Calculated properties

DFT-HSE06 predicts that the Zr<sub>Hf</sub>–La<sub>Hf</sub> center in m-HfO<sub>2</sub> (M<sub>tot</sub> = 2 μ_B at q = +1, M<sub>tot</sub> = 1 μ_B at q = 0) (remark: the host also self-traps holes; from an extrapolated curve; such barriers missed their lab check, and real ones can be far lower) has a classical barrier to hole trapping by the defect in charge state 0, from configuration-coordinate curves of 0.15 eV and a Marcus barrier for hole capture in charge state 0 of 0.19 eV.